Calculated properties

| crystal | case | functional | remark | result |
|---|---|---|---|---|
| diamond (111) (H-terminated apart from the reacting site) | reaction H(g) + NH2* → NH* + H2(g) (abstraction by a radical) at a surface C atom, a neighbouring C bears H, 0.88 nm² cell | HSE06-D3(BJ)//r²SCAN+rVV10 | r2SCAN+rVV10 missed its lab check on barriers | activation energy with respect to the adsorbed reactant 0.40 eV; apparent barrier referenced to separated reactants 0.41 eV; reverse reaction barrier relative to the adsorbed product state 0.58 eV; Ea,overall incl. desorption (largest energy increase from any state to a later one) 0.41 eV |
| dried amorphous SiO2, with strained, exposed Si and 1.4 free OH per nm² | reaction O-H* + AlMe3 → O-AlMe2* + CH4 (first ligand exchange), 1.45 nm² cell | RPBE//r²SCAN+rVV10 | r2SCAN+rVV10 missed its lab check on barriers; one patch of a glass that a learned potential made | activation energy with respect to the adsorbed reactant 0.26 eV; apparent barrier referenced to separated reactants 0.25 eV; reverse reaction barrier relative to the adsorbed product state 1.56 eV |
| amorphous Si2N2O with 1.7 NH2, 3.4 OH and 3.4 NH per nm² | etch step (*N)(*O)2Si(NH2) + H2O(g) → (*O)2Si(NH2)(OH) + *NH (H2O breaking the Si-N back bond), at the Si that starts bonded to O at 1.63, O at 1.64, N at 1.71 and N at 1.72 Å, whose 1.72 Å bond breaks, 1.18 nm² cell | HSE06-D3(BJ)//r²SCAN+rVV10 | r2SCAN+rVV10 missed its lab check on barriers; a higher saddle may lie on the way; its edge-sharing tetrahedra may be unusually reactive; one patch of a glass that a learned potential made; one site of one small amorphous model; the surface is metastable, as it has a lower form | reaction barrier measured from the adsorbed initial state 1.70 eV; ΔE‡ measured from the separated reactants 0.83 eV; reverse barrier height 0.77 eV |
| Ge(100)-(2×1) with OH-Ge-Ge-H dimers, all oriented the same way along the row | reaction O-H* + SiCl4 → O-SiCl3* + HCl (first ligand exchange), 1.28 nm² cell | r²SCAN+rVV10 | this method missed its lab check on barriers | activation energy with respect to the adsorbed reactant 0.36 eV; apparent barrier referenced to separated reactants -0.15 eV; reverse reaction barrier relative to the adsorbed product state 0.84 eV; Ea,overall incl. desorption (largest energy increase from any state to a later one) 0.39 eV |
| (111) surface of silicon with every outermost atom terminated by a single hydrogen atom | etch step (*Si)GeH2Cl + H2O(g) → *SiH + GeH2Cl(OH)(g) (H2O breaking the last Ge-Si back bond), 1.15 nm² cell | HSE06-D3(BJ)//r²SCAN+rVV10 with a CCSD(T) cluster correction | r2SCAN+rVV10 missed its lab check on barriers; a lower path may exist | reaction barrier measured from the adsorbed initial state 2.05 eV; ΔE‡ measured from the separated reactants 1.85 eV; activation energy of the reverse reaction starting from the adsorbed products 1.74 eV |
| Al₂O₃(1-102) (α phase, clean surface) | etch step *OH + *OH → *O + H2O(g) (H2O forming from OH and a neighbouring OH; once the site has reacted with 2 HF), 1.22 nm² cell | HSE06-D3(BJ)//r²SCAN+rVV10 | not checked against measurements; the initial surface may have a lower form | activation energy 1.63 eV |
| pristine InP(110) surface | etch step CH3Cl(g) → CH3 (on 1 P) + Cl (on 1 In) (CH3Cl breaking its C-Cl bond), 1.47 nm² cell | r²SCAN+rVV10 | not checked against measurements | reaction barrier with respect to the adsorbed reactant 0.54 eV; energy of the TS referenced to the separated reactants -0.05 eV; activation energy of the reverse reaction 1.78 eV |
| clean GaP(001)-(2×4) with surface heterodimers | reaction Ga(C2H5)3(g) → Ga(C2H5)2* + C2H5* (dissociative adsorption; Ga(C2H5)2 goes to the P atom and C2H5 to the Ga atom) at the two atoms of one dimer (bare Ga and bare P), 2.36 nm² cell | r²SCAN+rVV10 | this method missed its lab check on barriers | activation energy with respect to the adsorbed reactant 0.45 eV; apparent barrier referenced to separated reactants -0.71 eV; activation energy of the reverse reaction 0.90 eV; overall energy barrier (largest rise from any state to a later one) 0.45 eV |
| amorphous Si₃N₄ surface terminated with 4.3 NH₂ and 4.3 NH per nm² | etch step (*N)3Si(NH2) + HF(g) + NH3(g) → (*N)2SiF(NH2) + *NH + NH3(g) (HF breaking the Si-N back bond, with NH3 as the proton's relay), at the Si that starts bonded to N at 1.73, N at 1.73, N at 1.79 and N at 1.79 Å, whose 1.79 Å bond breaks, 1.16 nm² cell | HSE06-D3(BJ)//r²SCAN+rVV10 | r2SCAN+rVV10 missed its lab check on barriers; a higher saddle may lie on the way; a lower path may exist; its edge-sharing tetrahedra may be unusually reactive; one patch of a glass that a learned potential made; one site of one small amorphous model; other bonds change too; the saddle covers only a later part of the step; the surface is metastable, as it has a lower form | reaction barrier measured from the adsorbed initial state 1.06 eV; ΔE‡ measured from the separated reactants -0.38 eV; effective activation energy Ea,eff (largest rise from any state to any subsequent state, desorption included) 1.06 eV |
| otherwise clean GaAs(111)B-2×2 | reaction C(CH3)3* → H* + CH2C(CH3)2(g) (β-hydride elimination; the group's β H atom goes to the As atom that bore the alkyl) at two atoms of one trimer (As-C(CH3)3 and bare As), 1.66 nm² cell | RPBE//r²SCAN+rVV10 | not checked against measurements; other bonds change too | forward activation energy, maximum minimum-to-transition-state rise 1.14 eV; reverse reaction barrier relative to the adsorbed product state 0.52 eV |
| Si(110) surface with its remaining dangling bonds terminated by H | reaction I* + H* → HI(g) (recombinative desorption) at two top atoms that face each other across a trough (Si-I and Ge-H), 1.25 nm² cell | HSE06-D3(BJ)//r²SCAN+rVV10 | r2SCAN+rVV10 missed its lab check on barriers; no saddle was found | activation energy 3.06 eV |
| a-SiCN:H (21 at.% H, Si₄₆N₃₂C₂₆H₂₈) | reaction Si-H + HCl → Si-Cl + H2 of one molecule with one Si-H bond, at the bond with the lowest transition state found | r²SCAN+rVV10 | barely checked against measurements; the glass is a bond-switching model; this glass's gap and easiest reactions may be those of defects; probably about 0.2 eV too low, to judge by coupled cluster on molecules | transition-state energy above the molecule's lowest state beside the bond 1.00 eV |
| hydroxylated hexagonal La2O3(0001), with 10.0 OH per nm² | reaction O-H* + O-La(C5H5)2* → (O)2La(C5H5)* + CpH (later ligand exchange; following O-H* + LaCp3 → O-La(C5H5)2* + CpH; the grafted La is bonded to one O and two OH of the surface), 1.20 nm² cell | HSE06-D3(BJ)//r²SCAN+rVV10 | r2SCAN+rVV10 missed its lab check on barriers | activation energy 1.16 eV; reverse reaction barrier relative to the adsorbed product state 0.08 eV; Ea,overall incl. desorption (largest energy increase from any state to a later one) 1.89 eV |